binary-encounter-Bethe (BEB) theory on G0W0 levels//ωB97X-D3(BJ) gives gaseous Ti(SiMe3)(OMe)3 (name: trimethoxo(trimethylsilyl)titanium) (remark: not checked against measurements) a total ionisation cross section σ_ion for 50 eV electrons of 30.9 Å², a total ionisation cross section σ_ion for 70 eV electrons of 32.8 Å², a total ionisation cross section σ_ion for 100 eV electrons of 32.0 Å², a total ionisation cross section σ_ion for 200 eV electrons of 25.5 Å², a total ionisation cross section σ_ion for 500 eV electrons of 15.1 Å² and a total ionisation cross section σ_ion for 1000 eV electrons of 9.15 Å². binary-encounter-Bethe (BEB) theory on Hartree-Fock orbitals with an ωB97M-V threshold gives gaseous Co(CO)2(NO)(thf) (name: dicarbonyl(nitrosyl)(tetrahydrofuran)cobalt) (remark: not checked against measurements; its ionization threshold is unsure; Hartree-Fock's electronic state differs from DFT's, so it's rougher; spin-contaminated) a total ionisation cross section σ_ion for 50 eV electrons of 18.1 Å², a total ionisation cross section σ_ion for 70 eV electrons of 20.4 Å², a total ionisation cross section σ_ion for 100 eV electrons of 21.0 Å², a total ionisation cross section σ_ion for 200 eV electrons of 18.2 Å², a total ionisation cross section σ_ion for 500 eV electrons of 11.5 Å² and a total ionisation cross section σ_ion for 1000 eV electrons of 7.22 Å². binary-encounter-Bethe (BEB) theory on G0W0 levels//ωB97X-D3(BJ) predicts that gaseous ScBr (name: scandium monobromide) (remark: not checked against measurements; a ground state's spin is unsure) has a total ionisation cross section σ_ion for 50 eV electrons of 9.88 Å², a total ionisation cross section σ_ion for 70 eV electrons of 9.69 Å², a total ionisation cross section σ_ion for 100 eV electrons of 8.92 Å², a total ionisation cross section σ_ion for 200 eV electrons of 6.63 Å², a total ionisation cross section σ_ion for 500 eV electrons of 3.73 Å² and a total ionisation cross section σ_ion for 1000 eV electrons of 2.23 Å². binary-encounter-Bethe (BEB) theory on G0W0 levels//ωB97X-D3(BJ) predicts that gaseous Zr(NEtMe)4 (name: tetrakis(ethylmethylamido)zirconium (TEMAZ)) (remark: not checked against measurements) has a total ionisation cross section σ_ion for 50 eV electrons of 50.6 Å², a total ionisation cross section σ_ion for 70 eV electrons of 53.2 Å², a total ionisation cross section σ_ion for 100 eV electrons of 51.4 Å², a total ionisation cross section σ_ion for 200 eV electrons of 40.4 Å², a total ionisation cross section σ_ion for 500 eV electrons of 23.5 Å² and a total ionisation cross section σ_ion for 1000 eV electrons of 14.2 Å². binary-encounter-Bethe (BEB) theory on G0W0 levels//ωB97X-D3(BJ) gives gaseous B(SiH3)2 (name: bis(silyl)boron) (remark: not checked against measurements) a total ionisation cross section σ_ion for 50 eV electrons of 11.8 Å², a total ionisation cross section σ_ion for 70 eV electrons of 11.7 Å², a total ionisation cross section σ_ion for 100 eV electrons of 10.8 Å², a total ionisation cross section σ_ion for 200 eV electrons of 7.88 Å², a total ionisation cross section σ_ion for 500 eV electrons of 4.33 Å² and a total ionisation cross section σ_ion for 1000 eV electrons of 2.56 Å².